Computed values

[PBEsol] hexagonal Ti2CSb [P63/mmc]: incompressibility = 152 GPa
[PET-MAD-S 1.6 (machine-learned potential)] rhombohedral PtAuAg2 [R-3m]: incompressibility = 134 GPa
[r2SCAN] tetragonal Au4Li4Ge [I4/mmm]: incompressibility = 65 GPa
[PET-MAD-S 1.6 (machine-learned potential)] trigonal TaW4MoN6 [P3m1]: incompressibility = 281 GPa
[SevenNet-l3i5 (machine-learned potential)] tetragonal Hf4MoSi3 [I4/mcm]: incompressibility = 149 GPa
[PBEsol] MgTiRh4Zn2 [P4/mmm]: incompressibility = 185 GPa
[MACE-MPA-0 (machine-learned potential)] orthorhombic BaCo2Si [Pmmn]: incompressibility = 66 GPa
[PET-MAD-S 1.6 (machine-learned potential)] cubic potassium hexaboride (KB6) [Pm-3m]: incompressibility = 111 GPa
[PBEsol] rhombohedral Nb4GaC2 [R-3m]: incompressibility = 204 GPa
[PBEsol] BaHOI [P63mc]: incompressibility = 29 GPa
[r2SCAN] tetragonal NbTa2Fe3 [P4/mmm]: incompressibility = 198 GPa
[SevenNet-l3i5 (machine-learned potential)] trigonal Ac2SeTeH2 [P-3m1]: incompressibility = 51 GPa